low quartz (SiO2), K interstitial defect paired with substitutional Ge on the Si site, charge 0, spin 1/2, about C1 symmetry, nucleus: Ge with 4 O at 1.83 to 1.90 Å, part of the defect and with the most spin; HSE06 (remark: this charge is never the stable one; the isotropic part lacks core polarization); isotropic ⁷³Ge hyperfine coupling a -814 MHz; axial ⁷³Ge hyperfine coupling b (A∥ = a + 2b) -13.3 MHz